formula, space group, case, method, remark, result, measured
wurtzite GaN with Gd on 16.7% of the cation sites, -, "(0001) film at -2% biaxial strain, one quasi-random Ga40Gd8N48 cell, single domain", r2SCAN+rVV10, not checked against measurements, stiffness coefficient C11 303 GPa; stiffness coefficient C12 152 GPa; stiffness coefficient C13 121 GPa; stiffness coefficient C33 322 GPa; stiffness coefficient C44 65 GPa, -
extra H atom at an interstitial site near the amorphous ZrO₂/amorphous Al₂O₃ interface, -, "5.8 Å into the amorphous ZrO2 from interface 2, bonded to 1 O at charge +1, bonded to 2 Zr at charge -1", DFT (r2SCAN), one site in one model; shallow levels aren't counted, "equilibrium charge state for E_F = E_VBM of a-ZrO₂ 1 e; q(E_F = E_CBM), a-ZrO₂ -1 e", -
AlMe2Cl adsorbed on a free monolayer of h-BN, -, "coverage 0.74 per nm², intact", RPBE-D3//r2SCAN+rVV10, not checked against measurements, adsorption energy with respect to 1/2 (AlMe2Cl)2(g) 0.09 eV, -
gas-phase reaction Zr(CF3)(NMe2)3 → Zr(NMe2)3 + CF3, -, -, PBE0-D3(BJ), not checked against measurements, BDE at 298 K 317.8 kJ mol⁻¹; entropy of reaction at 298 K and 1 bar 180 J/(mol K), -
bare W(110) slab, -, "HfCl4 adsorbed on a full inhibitor layer of benzaldehyde (bound by benzaldehyde → C7H5O* + ½ H2; 2.0 per nm²), less one molecule per cell,, 1.48 nm² cell", rev-vdW-DF2//r2SCAN+rVV10, not checked against measurements, "adsorption energy for molecular (undissociated) adsorption, negative if favourable -2.63 eV", -
reaction IrO(hfac)* → Ir(hfac)* + O* on Ir(111), -, hfac: hexafluoroacetylacetonate, harmonic transition-state theory on RPBE//rev-vdW-DF2, -, log10 of the forward rate constant in s⁻¹ at 200 °C 13.0; log10 of the forward rate constant in s⁻¹ at 300 °C 13.1; log10 of the forward rate constant in s⁻¹ at 400 °C 13.1; base-10 logarithm of the per-site reverse rate constant in s⁻¹ at 300 °C and unit coverages -1.5, -
ScAl₃, "Pm3̄m, no. 221", "freestanding (100) thin film (t = 0.61 nm), 3 atomic layers, both faces Al-terminated, with 6 O atoms/nm² adsorbed in an ordered layer on the top face, 300 K, current along [010]", RPBE on rescaled r2SCAN geometries, not checked against measurements, Sharvin conductance per unit width 4.60 G₀/nm; area-normalized ballistic conductance 0.574 ×10¹⁵ S/m²; specific ballistic conductance (G/A) divided by its bulk value 1.00; σ/σ_bulk in the constant relaxation time approximation with τ = τ_bulk 0.741; ballistic conductance normalised by that of the bare film for the same transport direction 0.813, -
wurtzite AlN with 50% Er on the cation sublattice, -, "stress-free, one quasi-random Al24Er24N48 cell", r2SCAN+rVV10, -, piezoelectrically stiffened longitudinal sound velocity along the c axis 5.78 km/s, -
a-In-Ga-O (cation ratio In:Ga = 2:1), -, "O atom (bonded to 4 In at 2.08 to 2.28 Å), defect-free, quenched sample 1", r2SCAN with semicore states, such values missed their lab check; a learned potential made the glass, electric quadrupole coupling constant C_Q of the O-17 nucleus -2.36 MHz, -
amorphous Ta₃₆Si₁₄N₅₀ with one added V atom, -, "relaxed from the largest voids, mean over sites", DFT (r2SCAN), a learned potential made the glass, electrons lost by V at the lowest-barrier hop's transition state (Bader analysis) 1.27 e; V_Bader(V) at the lowest-barrier saddle point 10.6 Å³; magnetic moment of V at the saddle point of the lowest-barrier hop 1.40 Bohr magnetons; closest-atom distance from V at the transition state of the lowest-barrier diffusion hop 1.95 Å, -
amorphous 5:1:3 indium-gallium-zinc oxide, -, "O atom (of a hydroxyl; neighbours Zn at 2.03 Å (which has 3 O), In at 2.18 Å (5 O), In at 2.36 Å (6 O); H at 1.002 Å; 1.0 Å from the defect) at interstitial H (charge -1; as a hydroxyl; nearest metals Zn at 2.4 Å, In at 2.6 Å, Zn at 2.6 Å, In at 2.7 Å and Zn at 2.9 Å)", HSE06 ΔSCF on r2SCAN geometries, "a learned potential made the glass; it may ionize in a larger cell; metals trap two of the electrons, and in HSE06 such forms are almost never as stable as charge +1; includes a lasting rearrangement of the glass; without the cell's charged background, about 0.2 eV higher per unit of positive charge", O 1s binding energy relative to the average for oxygen in the defect-free film 0.87 eV, -
Ti₅Si₃, "P6₃/mcm, no. 193", interstitial Mo, RPBE on r2SCAN geometries, "not checked against measurements; a lower, disordered structure isn't counted; it pushes an atom of Si off its site", solution energy of Mo relative to bulk Mo 2.55 eV, -
"unpassivated, adsorbate-free Si(001) surface, 2×1", -, "reaction Te (adatom) + Si (top layer) → Te (top layer) + Si (adatom) (an adatom's exchange into the top layer), 2.36 nm² cell", r2SCAN+rVV10, a structure isn't fully relaxed, ZPE correction to the barrier -0.02 eV, -
C15 Zn₂Zr, "Fd3̄m, no. 227", -, optB88-vdW//rev-vdW-DF2, not checked against measurements, formation energy per atom -0.29 eV per atom, formation enthalpy -0.512 eV/atom (298 K)
gaseous B(tBu)Cl2, -, name: (tert-butyl)dichloroborane, ωB97M-V//ωB97X-D3(BJ), not checked against measurements, adiabatic electron affinity EA_ad 0.12 eV; vertical electron detachment energy of the anion 1.13 eV, -
substitutional Ti_Hf defect at the (100) 180° domain wall of Pca2_1 HfO₂, -, "with the tetragonal pattern kept and the polar layers in register, charge 0, defect at (0, 0, 0) of the non-polar parent's cell, one defect per 51 Å² of wall", LDA on r2SCAN+rVV10 geometries, not checked against measurements, unsigned energy difference of the defect between the two domains 0.001 eV, -
amorphous 2:1:2 indium-gallium-zinc oxide, -, "O atom (bonded to 2 In and 2 Ga; to 1 In and 2 Ga without the defect; 3.27 Å from the defect) at interstitial H (charge -1; as a hydroxyl; nearest metals Zn at 2.3 Å, Ga at 2.5 Å, Ga at 2.5 Å, Zn at 2.6 Å and Zn at 2.8 Å)", DFT (r2SCAN), "not checked against measurements; a learned potential made the glass; metals trap two of the electrons, and in HSE06 such forms are almost never as stable as charge +1; without the cell's charged background, about 0.2 eV higher per unit of positive charge; with the core hole its sign may differ", O 1s XPS binding energy shift (initial-state approximation) referenced to the mean of all O sites in the defect-free film 0.48 eV; defect-induced initial-state shift in the O 1s binding energy of the same atom 0.09 eV, -
Al₂O₃ (amorphous), -, "reaction Al-O + H2O → Al-OH + H-O of one molecule with one Al-O bond, at one 1.72 Å bond picked for a low transition state, with the attacked Al bonded to 4 O, and the leaving O to 3 Al at angles of 127° and 148° to the bond", r2SCAN on r2SCAN+rVV10 geometries, not checked against measurements; a learned potential made the glass; other bonds change too; the search is unsure in glasses with a metal; includes a lasting rearrangement of the glass, relative energy ΔE of the reactant complex (free gas + empty glass = 0) -0.66 eV, -
amorphous InGaZnO4 (cooled at 270 K/ps), -, "In atom (bonded to 6 O; 3.86 Å from the defect) at interstitial H (charge -1; as H on metal; nearest metals Zn at 1.6 Å, In at 2.1 Å, Ga at 2.3 Å, Ga at 2.9 Å and Ga at 3.0 Å)", DFT (r2SCAN), "not checked against measurements; a learned potential made the glass; usually not the lowest form at this charge; without the cell's charged background, about 0.2 eV higher per unit of positive charge; with the core hole its sign may differ", In 1s XPS binding energy shift (initial-state approximation) referenced to the mean of all In sites in the defect-free film 0.24 eV; defect-induced initial-state shift in the In 1s binding energy of the same atom -0.19 eV, -
Ce-substituted ZrO₂ with the tetragonal P42/nmc structure and an Ce cation fraction of 6.25%, -, "stress-free, one quasi-random Zr30Ce2O64 cell", r2SCAN+rVV10, this method missed its lab check, energy relative to the polar orthorhombic Pca2_1 phase 16.4 meV per formula unit, -
a free-standing (100) film of 4 cation layers cut from antipolar orthorhombic (Pbca) Hf0.5Zr0.5O2, -, "indexed on a 10.0 × 5.2 × 5.1 Å cell, Hf and Zr in alternate planes, bare", r2SCAN+rVV10, not checked against measurements, "⟨q_Bader⟩ of cations in cation layer 1 (surface layer = 1, average of both faces) 2.58 e; ⟨q_Bader⟩ of cations in cation layer 2 (surface layer = 1, average of both faces) 2.66 e", -
a-In-Zn-O (cation ratio In:Zn = 2:1), -, "In atom (bonded to 6 O; 2.81 Å from the defect) at an O vacancy holding one H (charge -1; as H on metal; the missing O was bonded to 3 In and 1 Zn; nearest metals Zn at 1.8 Å, In at 1.8 Å, In at 2.2 Å, Zn at 2.9 Å and In at 3.2 Å)", HSE06 on r2SCAN geometries, "such values missed their lab check, which had only other elements; a learned potential made the glass; it may ionize in a larger cell; metals trap two of the electrons, and in HSE06 such forms are almost never as stable as charge +1; the sign means little, as η is near 1", ¹¹⁵In C_Q 269 MHz, -
"one Na atom on suspended single-layer 1H-TaS₂ with two vertically aligned S vacancies, one per face", -, -, rev-vdW-DF2, not checked against measurements, "ΔE‡ for passage through the sheet, relative to the landing site 3.24 eV", -
monoclinic HfO2, P21/c, "Co on Hf's site, in its lowest form at each charge", DFT (r2SCAN), the supercell may bias an open shell's anisotropy; not checked against measurements, "sensitivity of the defect formation energy to biaxial tensile strain in the (001) plane, charge state -2, electron chemical potential at the VBM -56 meV/%; first derivative of the defect formation energy with respect to tensile strain, [100] uniaxial stress, q = -2, Fermi level pinned at the top of the valence band -92 meV/%", -